Simulation summary

| crystal | system | theory | remark | result |
|---|---|---|---|---|
| ferroelectric orthorhombic hafnium dioxide | H–Ta complex (H_i–Ta_Hf), -1 charge state, S = 1/2, symmetry close to C1 | DD-PBE0 on HSE06 geometries | the electron may be partly the host's own | total hydrogen spin population 0.05 electrons; total hafnium spin population 0.06 electrons; total oxygen spin population 0.23 electrons; total tantalum spin population 0.66 electrons |
| zircon (ZrSiO4) | H–La complex (H_i–La_Zr), -1 charge state, S = 1/2, symmetry close to C1 | HSE06 hybrid DFT | this charge is never the stable one | total hydrogen spin population 0.02 electrons; total lanthanum spin population 0.00 electrons; total oxygen spin population 0.21 electrons; total silicon spin population 0.02 electrons; total zirconium spin population 0.75 electrons |